Calculated properties

compound; space group; method; formation energy [eV/atom]
Sc2Mg2PtAuZn2; P-4m2; r2SCAN; -0.66
Sn4SrSe8; R-3m, No. 166; r2SCAN+rVV10; -0.66
CaYCuS3; Cmcm; r2SCAN; -1.90
Fe2HfB2; I4/mmm, No. 139; r2SCAN; -0.57
BiAuLa; R-3m, No. 166; r2SCAN+rVV10; -0.92
Fe2TaZr; P4/mmm, No. 123; r2SCAN; -0.04
NbMnPd2; P4/mmm; r2SCAN; -0.30
TlSrFeCl5; C2/c; r2SCAN+U+rVV10; -1.74
Tm11Cs3Te18; C2/m, No. 12; r2SCAN+rVV10; -1.65
ordered In2.5Ga0.5Sn; Pbam, No. 55; r2SCAN; 0.08
Fr2Mg3S4; Ibam; r2SCAN+rVV10; -1.61
AlZn4Ag5; P4/mmm, No. 123; r2SCAN; -0.03
In5Cu2Mg4; P2/m, No. 10; r2SCAN; -0.11
Pd2HgCsF8; P-1, No. 2; r2SCAN; -1.73
Mo2WTe2Se4; P3m1, No. 156; r2SCAN+rVV10; -0.49
Ba5Ga6; P63/mcm; r2SCAN; -0.52
Zr4CuZn; I422; r2SCAN; -0.15
Au5Eu; P6/mmm, No. 191; r2SCAN; -0.47
SnPbLi2Cl8; P-1, No. 2; r2SCAN+rVV10; -1.54
AgCo4Sc5; P4/mmm, No. 123; r2SCAN; -0.31
KAsP2S6; P21; r2SCAN+rVV10; -0.52
Mg2Ir2Ge; C2/c; r2SCAN; -0.47
Ag5SbSe4; Cmc2_1, No. 36; r2SCAN; -0.18
CuMg4La; Pmma, No. 51; r2SCAN; -0.12